Computed values

| crystal | space group | functional | CIE 1976 lightness | a* (CIELAB colour) | b* | CIELAB chroma |
|---|---|---|---|---|---|---|
| Ta4NiGe | I422 | r2SCAN | 75 | 2 | -1 | 2 |
| La3Se2S | I4/mmm | r2SCAN+rVV10 | 58 | 16 | 10 | 19 |
| Hg₄STe₃ | P4̄m2 | r2SCAN+rVV10 | 66 | 2 | 3 | 4 |
| AsP₃Te₄Y₈ | R3̄m | r2SCAN+rVV10 | 58 | 0.00 | -4 | 4 |
| Au₁₁LaPt | C2/m | r2SCAN | 80 | 0.00 | 5 | 5 |
| Ba₄Ir₃O₁₀ | P2₁/c | r2SCAN | 44 | -6 | -10 | 11 |
| NbNi₂P₂ | P3̄m1 | r2SCAN | 78 | 1 | 3 | 3 |
| trinickel tetraselenide | R3̄m | r2SCAN+rVV10 | 84 | 1 | 8 | 8 |
| Sc2Pt2Ga3Sn | Cm | r2SCAN | 78 | 1 | 3 | 3 |
| Ca₂Ga₂Rh₅Si | P4/mbm | r2SCAN | 76 | -2 | 6 | 7 |
| BaCaGa₄ | Imm2 | r2SCAN | 82 | -1 | -3 | 4 |
| Pt₄Sn₃Sr₂Y | P4̄m2 | r2SCAN | 76 | -1 | 8 | 8 |